Computed values

## ordered Ba0.5Sr0.5RuO3 (space group Imm2), [001]–[100] shear strain: +2.25%
PET-OMat-S (machine-learned potential) results
elastic strain energy: 0.659 meV atom⁻¹
τ_shear: 1.125 GPa

## α-cristobalite SiO2 (space group P4_12_12)
PBE results
electron effective mass: 0.72 mₑ
experiment: SiO2 (amorphous): electron mass = 0.5 m_e (film, tunnelling effective mass, thermally grown thin oxide, Fowler-Nordheim tunnelling)

## TaVMoSi6 (space group P2), -2.4% isotropic strain within the (001) plane
PBE results
volume per atom: 13.3 A^3/atom

## CuO (space group P4_2/mmc), +3% isotropic strain within the (100) plane
PBEsol results
near-Fermi-level density of states (DOS, window half-width ≈ 0.2 eV): 0.558 states/eV per atom
Fermi-surface average of vF: 2.988 10⁵ m/s
elastic strain energy: 16.57 meV atom⁻¹
mean in-plane stress (negative in compression): 8.696 GPa

## BaCaZr2O6 (space group P4/mmm), on the lattice of BaSrZr2O6
PBE results
calculated E_gap: 3.09 eV

## ordered Si0.5Ge0.5C7 (space group Imm2), +0.75% isotropic strain within the (100) plane
PBE results
elastic strain energy: 1.955 meV atom⁻¹
mean in-plane stress (negative in compression): 5.949 GPa

## PtSe2, two-dimensional crystal
PW91 results
electron affinity (EA): 4.43 eV

## NaCrTe2 (space group R-3m)
SevenNet-0 (machine-learned potential) results
formation energy: -0.58 eV atom⁻¹

## rock-salt YAs (space group Fm-3m)
RPBE results
calculated E_gap: 0.00 eV

## ordered Mg0.75Zn0.25O (space group P-43m)
rigid-ion Morse (force field) results
volume per atom: 12.0 A^3/atom

## ordered SnS0.5Se0.5, two-dimensional crystal
PBE0@PBE results
electron affinity (EA): 2.84 eV

## SnS, two-dimensional crystal
HSE06@PBE results
electron affinity (EA): 2.89 eV